- GaLiAsCl (space group I2₁2₁2₁, No. 24), at 3 GPa: DFT (PBE) lattice constant a 5.805 Å, lattice constant b 5.932 Å, lattice constant c 9.962 Å, density 3.621 g/cm³, mean distance to the nearest neighbour 2.360 Å, shortest distance from As to its first shell of neighbours 2.355 Å